| formula | system | theory | remark | log10 of the net turnover frequency in s⁻¹ at 150 °C, neglecting competing reactions | log10 of the net turnover frequency in s⁻¹ at 250 °C, neglecting competing reactions | log10 of the net turnover frequency in s⁻¹ at 350 °C, neglecting competing reactions | log10 of the net turnover frequency in s⁻¹ at 450 °C, neglecting competing reactions |
|---|---|---|---|---|---|---|---|
| a-SiO2 slab with 4.1 surface OH per nm² | reaction OH* + Si(OH)(OtBu)3 → C12H27O4Si* + H2O (Si(OH)(OtBu)3 = tris(tert-butoxy)(hydroxy)silane), 1.45 nm² cell, gas at 10 Pa | transition-state theory on ωB97M-V//r²SCAN+rVV10 | r2SCAN+rVV10 missed its lab check on sticking probabilities; one patch of a glass that a learned potential made; the slab has a lower form; with estimated vibrations | -4.7 | -2.8 | -2.9 | -2.9 |